## In6Ga2TeSe5S2 (Cm)
rev-vdW-DF2 results
excess enthalpy over a mechanical mixture of R3m In₃GaSe₃S and R3m In₃GaTe₃S: 8.416 meV per atom

## In₆Ga₂Te₃Se₃S₂ (Cm, #8)
r2SCAN+D3(BJ) results
remark: doubtful: it includes the strain energy of another functional's geometry
excess enthalpy over a mechanical mixture of R3m In₃GaSe₃S and R3m In₃GaTe₃S: 5.035 meV per atom